compound, case, functional, remark, result
N2H4* → NH2NH* + H* on Ru(0001) precovered with 2.9 PF3/nm², supercell area of 1.02 nm², r2SCAN+rVV10//rev-vdW-DF2, the same calculation in rev-vdW-DF2 missed its lab check on clean surfaces' barriers; any barrier to entering the layer is left out, ETS − E(gas-phase reactant) -1.12 eV
MoF5(ads) → MoF4(ads) + F(ads) on Mo(110) at an Al precoverage of 14.3 nm⁻², surface cell area 1.12 nm², rev-vdW-DF2, this method missed its lab check on clean surfaces' barriers, "ETS − E(gas-phase reactant) -3.60 eV; coverage-induced shift of the transition-state energy from its clean-surface value, both relative to the gas phase 0.30 eV"
reaction H2O2* → 2 OH* on Ir(111) precovered with 2.5 Me-amd per nm², "1.61 nm² cell, Me-amd: N,N'-dimethylacetamidinate", rev-vdW-DF2, this method missed its lab check on clean surfaces' barriers; any barrier to entering the layer is left out, ETS − E(gas-phase reactant) -0.73 eV
Rh(hfac)(CO)2* → Rh(CF3C(O)CC(CF3)O)(CO)2* + H* on Rh(111) at 23.5 B per nm² precoverage, "1.57 nm² cell, hfac: hexafluoroacetylacetonate", r2SCAN+rVV10//rev-vdW-DF2, "the same calculation in rev-vdW-DF2 missed its lab check on clean surfaces' barriers; the layer has a lower arrangement that the search missed; the barrier may be too high, as the path starts above the reactants' lowest state; the surface itself rearranges; the layer rearranges into a higher form than its reference, and a lower one may exist; the search may have missed a lower arrangement of the layer; only an estimate, as no saddle converged; the slab's lower magnetic state isn't used", "ETS − E(gas-phase reactant) -1.69 eV; coverage-induced shift of the transition-state energy from its clean-surface value, both relative to the gas phase 1.08 eV"